Computed values

## Mn2ReCSn (P4/mmm), +1% equibiaxial strain in (001), other strain components zero
GGA-PBEsol results
density of states within about 0.2 eV of the Fermi level: 0.612 states/eV per atom
spin polarisation near the Fermi level: -22.18 %
largest spin moment on one atom: 1.371 μB
energy relative to the unstrained cell: 4.548 meV/atom
mean in-plane stress, positive in tension: 5.897 GPa

## LaRe3Si2 (P6/mmm), +3% biaxial strain in the (0001) plane, other dimensions held
GGA-PBEsol results
remark: doubtful: the k-mesh, or the interpolation on it, may be too coarse
density of states within about 0.2 eV of the Fermi level: 0.883 states/eV per atom